According to PBEsol, a neutral H interstitial defect in Ga3AlGeO8 (space group Cm, monoclinic) (26-atom cell, from the pure elements) has an E_form of 1.5 eV.

At the PBE level, Co substituting for Cu (site 2 of 2) in KCu2VSe4 (space group Ama2) (25% Co) shows a net μ_spin per cell of 2 μB and a maximum spin magnetic moment on a single atom of 1.657 μB.

According to revPBE+D3(BJ), Cu substituting for Zn in Mg5ZnO6 (space group P2/m) (1 in 4) (remark: doubtful: it includes the strain energy of another functional's geometry) has an energy of substitution of 1.9 eV.

According to r²SCAN, the Ga6P3Sb2As(100) surface (space group C2, monoclinic) (6.1 Å film) has a γ_surf of 0.7 J m-2.

According to r²SCAN, the HgZn5Te6(010) surface (space group Cm, monoclinic) (13.0 Å film) has an average nearest-neighbor distance of 2.630 Å, an extent of the slab's atomic coordinates along the surface normal of 11.80 Å and a shortest interatomic contact of 2.591 Å.

At the r2SCAN+rVV10 level, a nanosheet of 6R-lead(II) iodide (2 layers) shows an ionization energy of 6.5 eV.

At the PBEsol level, the NbIrSi(100) surface (space group Pnma, orthorhombic) (9.6 Å film) shows a near-Fermi-level density of states (DOS, window half-width ≈ 0.2 eV) of 0.498 states/eV per atom.

According to revPBE, ruthenium metal (space group Fm-3m, cubic) has a near-Fermi-level density of states (DOS, window half-width ≈ 0.2 eV) of 1.061 states/eV per atom and an average Fermi velocity of 6.912 10⁵ m/s.